First-principles data

Na2CdSiSe2Te2 in C2; SevenNet-0+D3(BJ) (machine-learned potential); arithmetic mean of the Voigt and Reuss shear moduli: 6.48 GPa; Young's modulus (Voigt–Reuss–Hill average): 17.84 GPa; Poisson's ratio (Hill): 0.377; isotropic aggregate V_P: 2.668 km/s; polycrystalline transverse sound velocity: 1.185 km/s; Debye temperature from elastic constants: 132.8 K